Computed values

HSE06 predicts that Y_Al-Hᵢ in α-Al₂O₃ in R3̄c (charge 0, spin 1/2, about C1 symmetry, nucleus: Al with 6 O at 1.87 to 1.97 Å and 1 H at 1.91 Å, 1.91 Å from the atom with the most spin) (remark: this charge is never the stable one) has a spin-up minus spin-down electron count in the atom's Voronoi cell of 0.004 electrons, a s contribution to the site's PAW-sphere spin magnetisation of -0.003 electrons and a d-orbital spin population in the atom's PAW sphere of 0.006 electrons.
PBEsol on r2SCAN geometries predicts that vacancy-assisted Cd migration in AlSc in Pm3̄m (substitutional on the Al site, paired with V_Al) (remark: not checked against measurements) has an Eb(solute–vacancy), with Eb > 0 for attraction of 0.01 eV.
r2SCAN+rVV10//rev-vdW-DF2 predicts that CuI adsorbed on Al-terminated θ-CuAl2(001) precovered with 3.4 CH3CH(CH2)CH3 per nm² (1.46 nm² cell) (remark: the same calculation in rev-vdW-DF2 missed its lab check on clean surfaces; the surface itself rearranges) has an adsorption energy (negative values indicate binding) of -3.66 eV and an E_ads − E_ads(clean surface), positive if weaker of -0.15 eV.
B3LYP-D4/C-PCM gives TS1 for aqueous HO₂⁻ oxidation of the Si-Ge bond in the SiGe cluster Si(GeH₃)(OH)₂-GeH₃ (6 further explicit waters, etchant at 1 mol/L, multistep oxidation; at this point: Si-O forms) a Si–Ge(leaving group) distance of 2.394 angstrom, an absolute value of the imaginary frequency of 117 cm-1, a length of the forming Si–O bond of 2.302 angstrom and an angle between the incoming and leaving groups at the reaction center of 78 degrees.